crystal & symmetry & case & theory & remark & result \\
\hline
bare Mo(110) & - & reaction Mo(CO)6 → Mo(CO)5* + CO* at a full inhibitor layer of butanoic acid (bound by nPrCOOH → C4H7O* + O* + ½ H2; 3.9 per nm²), 1.54 nm² cell & r2SCAN+rVV10 & not checked against measurements; an unconfirmed saddle; the inhibitors move aside, over an unknown barrier & apparent barrier (transition state vs. separated reactants) 1.46 eV; activation barrier from the adsorbed state 1.95 eV; increase in TS energy caused by the inhibitor, relative to the uninhibited surface, each at its best site 6.77 eV \\
I atom loss from gaseous CF$_{2}$BrI to form CF$_{2}$Br & - & - & r2SCAN-D4//ωB97X-D3(BJ) & not checked against measurements & 0 K bond dissociation energy 1.93 eV \\
bixbyite In2O3 & Ia-3 & Bi on In's site, on the In site with 6 O neighbours at a mean 2.19 Å, net spin 1 μB at charge +1 and 0 μB at charge 0 & HSE06 hybrid DFT & the host also self-traps holes; such energies were too low in their lab check & photon energy of vertical emission on hole capture at charge 0, if radiative 0.99 eV; vertical optical ionization energy, hole to the valence band, initial charge state +1 2.48 eV \\
aqueous equilibrium [TaO(OH)3(H2O)2] + H3P2O7⁻ + H⁺ ⇌ [Ta(H2P2O7)(OH)3(H2O)] + 2 H2O & - & ligand, in any protonation state: pyrophosphate & ωB97M-V/SMD//B3LYP-D4 with 12 explicit outer waters plus a DLPNO-CCSD(T) correction found without them & not checked against measurements, and ωB97M-V/SMD's mean absolute error on binding constants is 1.8 log units; a species often fell apart among outer waters & log10(K$_{eq}$) at T = 25 °C 2.4 \\
surface reaction Co(CO)$_{2}$_ads → Co(CO)_ads + CO_ads on CoSi$_{2}$(111), Si termination & - & - & harmonic transition-state theory on rev-vdW-DF2 & this method missed its lab check on barriers & log10(k$_{f}$/s⁻¹) at 200 °C 12.1; log10(k$_{f}$/s⁻¹) at 300 °C 12.2; log10(k$_{f}$/s⁻¹) at 400 °C 12.3; log10 k$_{b}$ (s⁻¹ per site, unit coverages) at 300 °C 8.6 \\
α-Al$_{2}$O$_{3}$ (0001) (hydroxylated, bridging OH: 15.3 nm⁻²) & - & Zr atom (in Cl2Zr; bonded to 2 Cl, and to 4 O of the surface) of the adsorbed product of the step O-H* + O-ZrCl3* → (O)2ZrCl2* + HCl (earlier: ZrCl4 binds at O-H and loses Cl as HCl), surface coverage 0.73 nm⁻² & PBEsol ΔSCF on r2SCAN+rVV10 geometries & not checked against measurements; the product may have lower forms; less sure for a transition metal in a compound & Zr 3d5/2 CLS relative to Zr coordinated to 4 Cl in an isolated ZrCl$_{4}$ molecule -3.57 eV \\
α-cristobalite SiO2(101) with 4.9 single silanols per nm² & - & band of the antisymmetric Si-O stretch of O bonded to two Si (one mode per cell) at the reacting site after the step O-H* + SiH2I2 → O-SiH2I* + HI, 1.6 nm² cell & rev-vdW-DF2 & the product may have lower forms & bond length averaged over the stretching bonds 1.624 angstrom \\
gaseous TiCl(NH3) & - & name: amminechlorotitanium & binary-encounter-Bethe (BEB) theory on Hartree-Fock orbitals with an ωB97M-V threshold & not checked against measurements; Hartree-Fock's electronic state may differ from DFT's; a ground state's spin is unsure & electron-impact ionisation rate coefficient for Maxwellian electrons at kT = 2 eV 1.6e-15 m³/s; electron-impact ionisation rate coefficient for Maxwellian electrons at kT = 3 eV 6.8e-15 m³/s; electron-impact ionisation rate coefficient for Maxwellian electrons at kT = 5 eV 2.7e-14 m³/s; electron-impact ionisation rate coefficient for Maxwellian electrons at kT = 10 eV 1e-13 m³/s \\
aniline adsorbed on amorphous HfO2 with 6.7 F per nm² & - & molecular adsorbate, areal density 0.84 nm⁻² & r2SCAN+rVV10 & one small patch, and a learned potential made the glass; the surface is metastable, as it has a lower form & length of the shortest adsorbate-to-surface N-Hf bond 2.47 angstrom; largest change in C–N bond distance upon adsorption 0.048 angstrom; largest change in N–H bond distance upon adsorption 0.010 angstrom; largest change in C–C bond distance upon adsorption -0.010 angstrom \\
zinc-blende SiGe & F-43m & He migration by the interstitial mechanism, an ordered alloy, path: the lowest for long-range travel, charge 0 & r2SCAN meta-GGA & not checked against measurements & migration barrier E$_{m}$ 0.72 eV \\
surface reaction CH$_{2}$CHCHCH$_{2}$_ads → CH$_{2}$CHCHCH_ads + H_ads on TiN(100), N/Ti termination & - & - & harmonic transition-state theory on RPBE//rev-vdW-DF2 & - & log10(k$_{f}$/s⁻¹) at 200 °C -6.0; log10(k$_{f}$/s⁻¹) at 300 °C -2.5; log10(k$_{f}$/s⁻¹) at 400 °C -0.1; log10 k$_{b}$ (s⁻¹ per site, unit coverages) at 300 °C 7.1; log10 of the probability of reaction per surface impingement from the gas at 300 °C -20.1 \\
SiO$_{2}$ on polar-face Al$_{0.25}$Ga$_{0.75}$N & - & mean line of the regular Al atoms inside the Al0.25Ga0.75N in a stack & PBEsol ΔSCF on HSE06 geometries & one small model of the interface & Al 2p core-level energy below the Al$_{0.25}$Ga$_{0.75}$N valence band maximum, with one-point calibration to experiment 72.40 eV \\
monoclinic zirconia & - & pair made of N incorporated on the O sublattice and H at an interstitial site, charge -1, spin 1/2, on the O site with 3 Zr at a mean 2.09 Å, about C1 symmetry, nucleus: Zr with 7 O at 2.03 to 2.30 Å, 3.97 Å from the atom with the most spin & HSE06 hybrid DFT & not checked against measurements; this charge is never the stable one & quadrupolar coupling constant of ⁹¹Zr -28.5 MHz; electric field gradient asymmetry parameter 0.56 \\
gas-phase reaction [AlMe2(SMe)]2 → 2 AlMe2(SMe) & - & - & ωB97M(2)//PBE0-D3(BJ) & not checked against measurements & ΔH$_{diss}$ at 298 K 176.9 kJ mol⁻¹ \\
Ni_i in amorphous SiO$_{2}$ & - & defect charge +1, ensemble average over cells & HSE06 on r2SCAN geometries & the same calculation in r2SCAN missed its lab check; a learned potential made the glass & migration barrier over 10 Å from the lowest-energy site 0.73 eV \\
β-Si$_{3}$N$_{4}$(0001) (NH$_{2}$: 6.0 nm⁻², NH: 6.0 nm⁻²) & - & etch step (*N)2(*NH)ZrF + H2O(g) → (*N)2ZrF(OH)···*NH2 (H2O adding across the Zr-N back bond (to *NH); Zr in place of the reacting Si atom; the site also has a dative bond to *NH), in-plane cell area of 1.50 nm² & r2SCAN+rVV10 & charges from the smooth valence density & total QTAIM charge of the gas-derived atoms at the transition state -0.09 e; Σq_Bader (gas-derived atoms, products adsorbed) -0.20 e \\
the gas-phase dissociation SiMe3(OtBu) → SiMe3 + OtBu & - & - & r2SCAN-D4//ωB97X-D3(BJ) & not checked against measurements & 0 K bond dissociation energy 4.73 eV \\
Ru(cyclo[CCHCHCHCH]) adsorbed on Ru(0001) & - & - & rev-vdW-DF2 & - & Bader charge on the adsorbate (net) -0.41 e; work function change upon adsorption at one adsorbate per 1.02 nm² -0.92 eV; highest-frequency harmonic mode of the adsorbate 3102 cm^-1 \\
am-InGaZnO$_{4}$ & - & O atom (bonded to 3 In; 2.76 Å from the defect) at interstitial H (charge -1; as H on metal; nearest metals Ga at 1.6 Å, Ga at 2.6 Å, In at 2.7 Å, Zn at 2.9 Å and Ga at 3.0 Å) & r2SCAN meta-GGA & not checked against measurements; a learned potential made the glass; usually not the lowest form at this charge; without the cell's charged background, about 0.2 eV higher per unit of positive charge; with the core hole its sign may differ & O 1s BE shift (initial state only) vs. mean O BE of the defect-free film -0.69 eV; defect-induced initial-state shift in the O 1s binding energy of the same atom -0.14 eV \\
F-terminated MgO(111) (initial bridging fluorine coverage 13.1 nm⁻²) with 6.6 O per nm² exchanged for 2 F each & - & reaction O(surface) + F2(g) → 2 F(surface) + 1/2 O2(g), cell area 0.92 nm² & RPBE//r2SCAN+rVV10 & not checked against measurements; a rebuilt layer, which a real surface needn't reach & mean differential reaction energy over the range from zero to this coverage -4.81 eV \\
NiCp(NO) adsorbed on Ni/Si-terminated NiSi(111) & - & - & rev-vdW-DF2 & this method missed its lab check on binding energies & harmonic Gibbs free energy of adsorption at 10 Pa and 200 °C -1.43 eV; harmonic Gibbs free energy of adsorption at 10 Pa and 300 °C -1.16 eV; harmonic Gibbs free energy of adsorption at 10 Pa and 400 °C -0.88 eV \\
silicon-I & - & As on a lattice site, q = +1 & r2SCAN meta-GGA & - & on-site IFC of As (isotropic) 12.3 eV/Å² \\
gaseous WCl(OH)⁺ & - & quartet, cation of: chloro(hydroxo)tungsten & ωB97X-D3(BJ) & - & W–Cl distance 2.187 angstrom; W–O distance 1.795 angstrom; ∠Cl–W–O 156 deg \\
nickel monoaluminide (NiAl) & No. 221 & Ti incorporated on the Al sublattice & PBEsol on r2SCAN geometries & not checked against measurements & Ti impurity formation energy, referenced to bulk Ti and bulk Al 0.39 eV \\
gaseous BH2(iPr) & - & name: isopropylborane & r2SCAN-D4//ωB97X-D3(BJ) & this method's mean absolute error is over its lab check's limit & first vertical ionization energy 10.31 eV \\
AbA-BcB-AbA-CaC-AcA-stacked 5-layer WS$_{2}$ & - & anion positions in capital letters, lowest atomic plane first & DFT-LDA & not checked against measurements & fixed lattice constant (a = a$_{monolayer}$) 3.131 angstrom; electrostatic potential of the top vacuum region relative to the bottom one 77.9 mV; 2D sheet polarization normal to the plane (positive toward the top) 0.690 pC/m \\
gas-phase reaction AlH(CH$_{3}$)$_{2}$ + CH$_{3}$OH → AlH(CH$_{3}$O)(CH$_{3}$) + CH$_{4}$ & - & - & ωB97X-D3(BJ) & - & entropy of the singlet transition state relative to the separated reactants at 298 K and 1 bar -166.1 J/(mol K); ZPE contribution to ΔH‡ relative to the separated reactants on the singlet surface -1.2 kJ mol⁻¹ \\
the gas-phase ion-pair formation e⁻ + BBr3(SMe2) → BBr2(SMe2)⁺ + Br⁻ + e⁻ & - & - & PBE0-D3(BJ)//ωB97X-D3(BJ) & not checked against measurements & thermodynamic threshold energy at 0 K 6.33 eV \\
isomerization of the cyclic adsorbate cyclo[CCH(O)CH$_{2}$CH$_{2}$CCHCHCH]* to ring-opened CCHCHCHCCH$_{2}$CH$_{2}$CHO* on Rh(111) & - & - & rev-vdW-DF2 & - & stretched C–C distance of the dissociating bond in the transition state 2.09 angstrom; TS imaginary mode frequency with a frozen slab (absolute value) 472 cm^-1; net atomic Bader charges summed over the adsorbate in the transition state -0.73 e; ZPE correction to E$_{a}$,fwd -0.07 eV \\
aqueous species CeF₂(H₂O)₆²⁺ & - & dodecahedral ligand environment, total spin 0 & B3LYP-D4/C-PCM with 12 explicit outer waters & - & mean distance from cerium to the coordinated fluorine atoms 2.092 angstrom; average Ce–OH₂ bond length 2.509 angstrom; number of H-bonds donated by the solute to the outer waters 12; H-bond count with outer waters (solute as acceptor) 4 \\
gaseous CH3CF(CH2)CH3 & - & - & ωB97M-V//ωB97X-D3(BJ) & not checked against measurements & adiabatic EA (anion relaxes to weakly associated fragments) 1.86 eV \\
disilicon dinitride oxide (Si$_{2}$N$_{2}$O) & No. 36 & pair made of O on the N site and a Si vacancy defect, ground-state configuration in each charge state & DD-r2SCAN & not checked against measurements & acceptor ionization energy (0/−1) 2.85 eV; pressure coefficient of the (0/-1) transition level relative to the valence band maximum 14 meV/GPa; pressure coefficient of E$_{C}$ − ε(0/-1) 49 meV/GPa \\